- Zn$_2$GeS$_4$ (I-42m), temperature: 300, mass of: Zn, mass: 30.0: Boltzmann equation in the hybrid HSE06, with Zn's mass set to 30 average lattice thermal conductivity at 300 K from the Boltzmann transport equation (HSE06, mass of one element changed) 13.32 W m⁻¹ K⁻¹, largest principal value of the HSE06 BTE lattice thermal conductivity tensor at 300 K after mass substitution on one element 18.93 W m⁻¹ K⁻¹, lowest directional κ$_L$ at 300 K from the HSE06 phonon Boltzmann transport equation with one element's mass modified 10.51 W m⁻¹ K⁻¹, ratio of maximum to minimum directional lattice thermal conductivity at 300 K from the Boltzmann transport equation with HSE06 and a modified atomic mass for one element 1.80, mean lattice thermal conductivity κ$_l$ at 300 K from HSE06 Boltzmann transport, with all elements monoisotopic and one assigned a different mass 13.76 W m⁻¹ K⁻¹, average phonon linewidth-to-frequency ratio at 300 K from the HSE06 Boltzmann transport equation with the mass of one element altered 0.93 %
- tetragonal calcium tungstate: r²SCAN mass per unit volume 6.13 g/cc, signed distance to the hull of all other phases (positive above) -135 meV atom⁻¹, atomization energy per atom 6.44 eV atom⁻¹ [experiment: density = 6.1 g/cm³ (scheelite, synthetic)]
- AgGa2AsTe2 (I-4m2): r²SCAN+rVV10 modulus of rigidity 22 GPa, E-modulus 58 GPa
- BaCdBi$_2$ (I4/mmm): r²SCAN+rVV10 modulus of rigidity 23 GPa, E-modulus 57 GPa
- TiSn$_2$ (Fddd): phonons alone in r²SCAN, at 300 K r2SCAN electron mean free path at 300 K 10.4 nm
- rucklidgeite (PbBi$_2$Te$_4$): r²SCAN+rVV10 κ$_L$ along the highest-κ direction at 300 K (r2SCAN, BTE) 1.53 W m⁻¹ K⁻¹
- Sc$_2$TiO$_5$ (Cmcm), temperature: 900, bands: hse06, carriers: holes, doping: 19: AMSET without the carriers' screening of phonons (r²SCAN's bands fitted to HSE06's, with spin-orbit coupling) Seebeck coefficient calculated with AMSET at 900 K and a hole concentration of 10¹⁹ cm⁻³ 530 μV/K, p-type PF_max (AMSET, 900 K) 3.2 μW/(cm K²), maximum p-type power factor along the best axis at 900 K from AMSET 6.6 μW/(cm K²), ratio of the maximum p-type power factor along the best axis to the worst-axis power factor at the same carrier concentration (AMSET, 900 K) 5.4, peak p-type ZT at 900 K with an assumed lattice thermal conductivity 0.25
- Ca$_6$Zn$_2$In (P-62m): r²SCAN+rVV10 mass per unit volume 2.91 g/cc, signed distance to the hull of all other phases (positive above) 39 meV atom⁻¹, atomization energy per atom 2.38 eV atom⁻¹, density of states at the Fermi level 0.48 per eV per atom
- Ca$_4$Cu$_2$O$_7$ (P2$_1$/c): strained cells' stresses (r²SCAN+U) AMSET input longitudinal modulus 194 GPa
- triple perovskite barium cobalt tantalate: r²SCAN+U K$_0$ 152 GPa
- Sn$_5$Te$_6$ (C2/m), temperature: 300: Boltzmann equation in r²SCAN r2SCAN BTE mode-averaged phonon linewidth normalized by frequency at 300 K 3.89 %
- GaAl$_4$Sb$_5$ (Imm2): Boltzmann equation in r²SCAN+rVV10 off-diagonal share of the lattice thermal conductivity at 300 K from r2SCAN Boltzmann transport 0.46 %, r2SCAN+rVV10 anisotropy ratio (max/min) of the lattice thermal conductivity at 300 K 1.28, smallest principal value of the lattice thermal conductivity tensor at 300 K from r²SCAN with van der Waals interactions 32.62 W m⁻¹ K⁻¹, mean fractional phonon linewidth ⟨Γ/ω⟩ at T = 300 K from vdW-corrected r²SCAN 0.3 %, r2SCAN BTE lattice thermal conductivity at 300 K, averaged over x, y and z 37.02 W m⁻¹ K⁻¹